GW (G₀W₀@PBE) run on CuAu-ordered Ga0.5Al0.5N, ε_biax = -0.5% in the (001) plane finished: calculated energy gap = 4.35 eV
LDA run on MgTi2 in P63/mmc, lattice parameters set to Ti2Ga values finished: calculated energy gap = 0.00 eV
revPBE run on zinc-blende gallium phosphide in F-43m, ε_biax = -1.2% in the (001) plane finished: calculated energy gap = 1.54 eV; vs lab value: GaP (F-43m): band gap 2.25 eV (p-type)
LDA run on GaZr2 in I4/mcm, lattice parameters set to Zr2Ni values finished: calculated energy gap = 0.00 eV; vs lab value: unstrained GaZr2 (C16, I4/mcm): band gap 0 eV (a metal, no gap)
PBEsol run on HgNa2O2 in I4/mmm finished: calculated energy gap = 1.76 eV
PBE run on beta-cristobalite SiO2 in I-42d, at 8 GPa finished: calculated energy gap = 6.54 eV; vs lab value: SiO2 (quartz, P3121) at ambient pressure: band gap 9.0 eV (approximate)
GW (G₀W₀@LDA) run on diamond (carbon), at a pressure of 4 GPa finished: calculated energy gap = 5.65 eV; vs lab value: C (diamond II, Fd-3m) at ambient pressure: band gap 5.47 eV
r2SCAN run on wurtzite InN in P63mc, +1.2% uniaxial strain along [11-20] (remark: doubtful: so small a gap may close between the k-points) finished: calculated energy gap = 0.08 eV; vs lab value: unstrained InN (wurtzite, P63mc): band gap 0.7 eV (298 K, approximate)
PBE+D3 run on ZB indium phosphide, under uniaxial strain of -1.2% in the [110] direction finished: calculated energy gap = 0.61 eV; vs lab value: unstrained InP (F-43m): band gap 1.35 eV (300 K)
HSE06@PBE run on AlBNP in P3m1, +0.5% uniaxial strain along [11-20] finished: calculated energy gap = 2.06 eV
GW (G₀W₀@PBE) run on boron arsenide (BAs) in F-43m, lattice parameters set to BP values finished: calculated energy gap = 1.51 eV; vs lab value: unstrained BAs (cubic, F-43m): band gap 1.81 eV
PBE+D3 run on 2H-SnS2 in P-3m1, -0.5% biaxial strain in the (0001) plane finished: calculated energy gap = 1.43 eV; vs lab value: unstrained SnS2 (berndtite, P-3m1): band gap 2.1 eV